DFT results

At the LAK on r2SCAN geometries level, an O atom (bonded to 3 In and 1 Ga; 2.76 Å from the defect) at interstitial H (charge -1; as H on metal; nearest metals Zn at 1.7 Å, In at 2.0 Å, Ga at 2.4 Å, Zn at 3.0 Å and Ga at 3.1 Å) in amorphous InGaZnO4 (cooled at 3 K/ps) (remark: such values missed their lab check; a learned potential made the glass; usually not the lowest form at this charge) shows an electric quadrupole coupling constant C_Q of the O-17 nucleus of -2.39 MHz.